DFT results

Mg2SiO4 (Fd-3m), +1.5% uniaxial strain along [111]; hybrid DFT (HSE06); theoretical smallest valence-to-conduction band gap at the same k-point: 6.905 eV; vs lab value: unstrained Mg2SiO4 (forsterite, Pnma): band gap = 8.7 eV (300 K, normal-incidence specular reflectance)
Zn2BeSeTeS (Cm); DFT-PBEsol; ΔE_f: -0.61 eV/atom
Nb2AlC2 (Immm); MACE-MPA-0 (machine-learned potential); cell volume per atom: 12.5 Å^3/atom
CdThNAs (R-3m), uniaxial ε_[11-20] = +1.5%, ε_⊥ = 0; r2SCAN+rVV10; strain energy E_s: 2.388 meV/atom; tension-positive uniaxial stress: 2.428 GPa
ZrGeO4 (Cmmm); DFT-PBEsol; compression modulus: 218 GPa; vs lab value: ZrGeO4 (I41/a): bulk modulus = 238 GPa
ZnGeO3 (Amm2); DFT (r2SCAN); cell volume per atom: 14.3 Å^3/atom
LiSrBa (I4mm); hybrid DFT (HSE06); compression modulus: 10 GPa
ordered Hf0.5Zr0.5TaSe4 (C2/m); DFT (r2SCAN); density of states within about 0.4 eV of the Fermi energy: 0.350 states/eV per atom
ScCsS2 (R-3m); LAK (remark: doubtful: it includes the strain energy of another functional's geometry); ΔE_f: -1.99 eV/atom
In3Rh2Zr3 (P-62m); DFT-PBEsol; lowest q = 0 optical phonon frequency ν_opt (minus sign if imaginary): 79.45 cm⁻¹; phonon contribution to the basal-plane electrical resistivity at 300 K: 51.79 μΩ cm; phonon-limited resistivity along the c axis at 300 K: 16.66 μΩ cm; e-ph coupling constant: 0.296; mean free path l_e of conduction electrons at 300 K: 7.622 nm
Al2InP2Sb (I-4m2); PET-OMat-S (machine-learned potential); cell volume per atom: 25.6 Å^3/atom
TiNaKF6 (P312); MS1; cell volume per atom: 16.8 Å^3/atom
Al2NP (Cm), -3% uniaxial strain along [100]; PET-OMAD-S (machine-learned potential); cell volume per atom: 14.4 Å^3/atom
LiFeCl4 (I-4); hybrid DFT (HSE06) (remark: doubtful: it relaxed to a cell whose proportions differ from the given one's by over 8%); ΔE_f: -1.42 eV/atom
HfY2MgO6 (R-3); HSEsol; cell volume per atom: 12.3 Å^3/atom
Hf2MgB6 (P6/mmm); hybrid DFT (HSE06) (remark: without LO-TO splitting); highest phonon wavenumber at q = 0 (without LO–TO splitting): 874 cm⁻¹
Ir2ZrCa (P4/mmm); DFT (r2SCAN) (remark: doubtful); density of states within about 0.2 eV of the Fermi energy: 0.366 states/eV per atom; mean carrier speed at the Fermi energy: 5.636 10⁵ m/s
CdZnPbBeS4 (I-4); WC; CBM effective mass: 0.51 m0
CdGaAsSe (R3m); HLE16; hole effective mass (harmonic mean over directions): 0.151 m0
Rh2VMg (P4/mmm); DFT (r2SCAN); compression modulus: 149 GPa
CaNa2GeCl6 (R3); HSEsol; theoretical bandgap: 4.99 eV
AlRuSr2O6 (Fm-3m), +1.5% (001) biaxial strain; LDA (VWN) (remark: not the ground state); theoretical bandgap: 0.00 eV
NiTiSi4 (P4/mmm); DFT-PBEsol; compression modulus: 149 GPa
Zr2PbBaO6 (Imm2); DFT-PBEsol; average high-frequency dielectric constant: 5.521; long-wavelength refractive index n_∞ averaged over polarisation directions: 2.350; lowest q = 0 optical phonon frequency ν_opt (minus sign if imaginary): -27.21 cm⁻¹